Computed values

(110)-oriented vacancy-ordered double perovskite cesium hexabromoplatinate surface, thickness t = 15.0 Å / DFT-r2SCAN / mean distance to the nearest neighbour 2.771 Å / distance between the film's outermost nuclei 14.88 Å / shortest distance between two atoms 2.480 Å
(001)-oriented orthorhombic palladium monogermanide surface, thickness t = 12.7 Å / DFT-PBE / mean distance to the nearest neighbour 2.523 Å / distance between the film's outermost nuclei 11.54 Å / shortest distance between two atoms 2.505 Å
3R-NbS2 in R3m, sheet, 4 layers / PBE+D3(BJ) / mean distance to the nearest neighbour 2.466 Å / height between the outermost atoms 20.90 Å / mean spacing of the layers 5.921 Å
AuSn2 in Pbca, (100) surface, 3.5 Å film / DFT-PBEsol / mean distance to the nearest neighbour 2.679 Å / distance between the film's outermost nuclei 2.211 Å / shortest distance between two atoms 2.625 Å
(101)-oriented MoNi surface in P4/mmm, thickness t = 8.6 Å / DFT-PBEsol / mean distance to the nearest neighbour 2.542 Å / distance between the film's outermost nuclei 6.304 Å / shortest distance between two atoms 2.530 Å
cobalt (Co) in Fd3̄m, (111) face, thickness t = 13.2 Å / DFT-PBE / mean distance to the nearest neighbour 2.393 Å / distance between the film's outermost nuclei 11.21 Å / shortest distance between two atoms 2.255 Å
(100)-oriented Mg₄ZnO₅ surface in C2/m, thickness t = 8.6 Å / DFT-r2SCAN / mean distance to the nearest neighbour 1.957 Å / distance between the film's outermost nuclei 7.666 Å / shortest distance between two atoms 1.863 Å
zirconium nitride (ZrN), slab model of the (101̄0) surface, approximately 11 Å thick, with As on the outermost N sites / DFT-PBEsol / mean distance to the nearest neighbour 2.335 Å / height between the outermost atoms 11.65 Å / distance from a replaced site to the nearest atom of the rest of the film 2.757 Å
TiSi, (010) film, about 8 Å thick, with Nb for the outermost Ti / DFT-PBEsol / mean distance to the nearest neighbour 2.618 Å / height between the outermost atoms 6.383 Å / distance from a replaced site to the nearest atom of the rest of the film 2.619 Å
(001)-oriented LiCoAs surface in P4/nmm, thickness t = 12.1 Å / DFT-PBEsol / mean distance to the nearest neighbour 2.433 Å / shortest distance between two atoms 2.315 Å
(100)-oriented Ni₂GeSi surface in Pmn2₁, thickness t = 6.7 Å / DFT-PBEsol / mean distance to the nearest neighbour 2.272 Å / distance between the film's outermost nuclei 5.115 Å / shortest distance between two atoms 2.225 Å
arsenic(III) oxide (As₂O₃) in Fdd2, 2D slab, 1-layer-thick film / r2SCAN+D3(BJ) / mean distance to the nearest neighbour 1.782 Å / height between the outermost atoms 1.635 Å / lattice constant a 4.483 Å / lattice constant b 8.493 Å